We ran r2SCAN+rVV10 on the reaction Si2H6(g) → SiH3* + SiH3* (dissociative adsorption; SiH3 goes to the In atom and SiH3 to the P atom) at two top atoms that face each other across a trough (bare In and bare P) on pristine InP(110) (1.47 nm² supercell) (remark: charges from the smooth valence density) and found that its Bader charge on the reacting In atom in the transition state is 0.86 e and its Bader charge on the reacting P atom in the transition state is -0.94 e. We ran r2SCAN+rVV10 on the etch step *InCl + Cl2(g) → *InCl-Cl + Cl (on 1 As), where Cl is shared with In (Cl2 splitting its Cl-Cl bond; once the site has reacted with 1 Cl2) on unpassivated InAs(110) surface (1.57 nm² surface cell) (remark: the saddle covers only a later part of the step) and found that its Bader charge of the reacting In atom at the transition state is 1.17 e and its Bader charge of the reacting As atom at the transition state is -0.12 e. When the ligand transfer F* + SiCl3(CH3) → Cl* + SiFCl2(CH3), which hands Cl to a top In atom (originally bonded to 3 O and 3 F) on fluorine-terminated bixbyite-type In2O3(111) with a F surface density of 3.4 nm⁻² (1.78 nm² surface cell) is calculated with r2SCAN+rVV10, the Bader charge of the reacting In atom at the transition state is 2.01 e, the Bader charge of the reacting F atom at the transition state is -0.87 e, the Bader charge of the reacting Si atom at the transition state is 3.00 e and the Bader charge of the reacting Cl atom at the transition state is -0.69 e.